DFT results

C (space group Fd-3m), Al on C's site next to N on C's site, charge +1, spin 1/2, about Cs symmetry, nucleus: C with 4 C at 1.53 to 1.54 Å, 2.37 Å from the atom with the most spin, mean of 2 alike / hybrid DFT (HSE06) (remark: probably depends on the cell's size) / isotropic ¹³C hyperfine coupling constant: 7.42 MHz / ¹³C anisotropic hyperfine parameter b (A∥ = a + 2b): 4.07 MHz / N↑ − N↓ in the atom's Voronoi cell: 0.026 electrons / s contribution to the site's PAW-sphere spin magnetisation: 0.002 electrons / atomic p spin population ρ_p (PAW sphere): 0.019 electrons
bare anatase TiO2(101), Cl atom (bonded to 3 F, and to O of the surface) of intact adsorbed ClF3, coverage 0.86 per nm² / r2SCAN ΔSCF on r2SCAN+rVV10 geometries (remark: its lab check passed, but had no case like this; at best metastable, as a reacted form is lower; less sure, as electrons probably drifted into a level that the hole pulls down; functionals disagree widely) / Cl 2p3/2 binding energy (referenced to the vacuum level of the adsorbate-free surface, calibrated to one measured line): 209.48 eV